DFT results

Task: estimate the PBEsol result for zinc blende AlP (space group F-43m).
Answer: V/N 20.5 Å³ per atom

Q: What does PBEsol give for YScAl$_{2}$N$_{4}$ (space group R-3m)?
A: The unit cell dimension a is 3.112 Å, the lattice parameter c is 30.05 Å, the density ρ is 4.819 g cm⁻³ and the ⟨d$_{NN}$⟩ is 2.155 Å.